Simulation summary

Task: estimate the r2SCAN+U result for monoclinic Np2O2Cl5 (space group C2/m).
Answer: principal component of the electric field gradient at the oxygen site 2.84 ×10²¹ V/m², EFG asymmetry parameter η at the O site 0.26, unsigned quadrupole coupling constant (QCC) of O 1.76 MHz and highest ν_NQR(O) 0.521 MHz

Q: What does r2SCAN+U give for monoclinic NaLa2WO6 (sodium lanthanum tungsten oxide) (space group P21/c)?
A: The principal component of the electric field gradient at the sodium site is -0.33 ×10²¹ V/m², the EFG asymmetry parameter η at the Na site is 0.71, the unsigned quadrupole coupling constant (QCC) of Na is 0.820 MHz, the highest ν_NQR(Na) is 0.443 MHz, the principal component of the electric field gradient at the lanthanum site is -13.1 ×10²¹ V/m² and the EFG asymmetry parameter η at the La site is 0.45.

Q: What does r2SCAN+rVV10 give for Cs4HTeI (space group I4mm)?
A: The principal component of the electric field gradient at the hydrogen site is -0.05 ×10²¹ V/m², the EFG asymmetry parameter η at the H site is 0.00, the unsigned quadrupole coupling constant (QCC) of H is 0.0035 MHz, the highest ν_NQR(H) is 0.0026 MHz, the principal component of the electric field gradient at the tellurium site is -1.98 ×10²¹ V/m² and the EFG asymmetry parameter η at the Te site is 0.00.

Q: What does r2SCAN+rVV10 give for rhombohedral AuSbS2 (space group R-3m)?
A: The principal component of the electric field gradient at the antimony site is 1.37 ×10²¹ V/m², the EFG asymmetry parameter η at the Sb site is 0.00, the unsigned quadrupole coupling constant (QCC) of Sb is 18.0 MHz, the highest ν_NQR(Sb) is 5.40 MHz, the principal component of the electric field gradient at the sulfur site is 4.21 ×10²¹ V/m² and the EFG asymmetry parameter η at the S site is 0.00.

Task: estimate the r2SCAN result for orthorhombic intermetallic HfTa5 (space group Cmmm).
Answer: principal component of the electric field gradient at the hafnium site -6.36 ×10²¹ V/m², EFG asymmetry parameter η at the Hf site 0.52, unsigned quadrupole coupling constant (QCC) of Hf 518 MHz and highest ν_NQR(Hf) 108 MHz

Q: What does r2SCAN+rVV10 give for tetragonal UOCl4 (space group I4/m)?
A: The principal component of the electric field gradient at the chlorine site is 6.06 ×10²¹ V/m², the EFG asymmetry parameter η at the Cl site is 0.10, the unsigned quadrupole coupling constant (QCC) of Cl is 12.0 MHz and the highest ν_NQR(Cl) is 5.99 MHz.

Q: What does r2SCAN give for hexagonal Ag5Se (silver selenide) (space group P-62m)?
A: The principal component of the electric field gradient at the selenium site is -6.58 ×10²¹ V/m² and the EFG asymmetry parameter η at the Se site is 0.00.

Task: estimate the r2SCAN result for monoclinic intermetallic La2CoSn2 (space group C2/m).
Answer: principal component of the electric field gradient at the cobalt site 3.46 ×10²¹ V/m², EFG asymmetry parameter η at the Co site 0.43, unsigned quadrupole coupling constant (QCC) of Co 35.1 MHz and highest ν_NQR(Co) 7.39 MHz